{"compound": "InGaZnO4 with an amorphous structure", "system": "Ga atom (neighbours O at 1.82, 1.82, 1.87 and 1.89 Å; nearest metal Ga at 2.93 Å; 2.61 Å from the defect) at interstitial H (charge +1; as a hydroxyl; nearest metals Ga at 2.4 Å, Zn at 2.6 Å, Ga at 2.6 Å, Ga at 3.1 Å and Zn at 3.1 Å)", "method": "HSE06 on r2SCAN geometries", "remark": "such values missed their lab check; a learned potential made the glass", "gallium-71 quadrupolar coupling C_Q [MHz]": -24.3, "electric-field-gradient (EFG) asymmetry η": 0.67}